First-principles data

We ran DFT (PBEsol) on Ti in place of Si at the Σ = 5 (310) symmetric tilt grain boundary (tilt axis [001]) in fluorite NiSi₂ (areal solute density 1/0.92 nm⁻²) (remark: not checked against measurements; the solute relaxes over 1 Å off that site) and found that its minimum segregation energy over all sites, relative to a substitutional site in bulk NiSi₂ (negative if bound) is -0.75 eV. We ran DFT (r2SCAN) on Cl substituting for Si at the coincidence interface of Si-terminated NiSi2(111) with Si-terminated 3C-SiC(111) (substituting on the most open Si site, one solute atom per 1.13 nm², matched at 9:13 surface cells, rotated by 13.9°, SiC strained by 2.9% and 2.9%) (remark: not checked against measurements; an idealized interface, with no sites tried inside the SiC) and found that its E_seg relative to a substitutional site in bulk NiSi₂ (negative if bound) is -1.78 eV.